First-principles data

PBE predicts that Heusler LiPd₂Ge (Fm-3m, No. 225) ([001] axis strained uniaxially by -3%) (remark: doubtful) has an E(ε) − E(0) of 0.105 meV per atom. SevenNet-l3i5 (machine-learned potential) gives CaZn3O4 (P-43m) a polycrystalline shear modulus in the Voigt-Reuss-Hill approximation of 27.52 GPa, an E_VRH of 76.17 GPa, a C11 of 129.9 GPa, a C12 of 98.87 GPa, a C44 of 40.40 GPa and a VRH Poisson's ratio of 0.384. PBEsol predicts that hexagonal C1 N2 Ti1 W2 (P-6m2, No. 187) has a bulk resistivity at room temperature of 22 μΩ-cm. PET-MAD-S 1.6 (machine-learned potential) gives rock-salt BaSe (Fm-3m, No. 225) ([110] axis strained uniaxially by -1%) an E(ε) − E(0) of 0.586 meV per atom and a uniaxial stress (+ tensile, − compressive) of -0.529 GPa.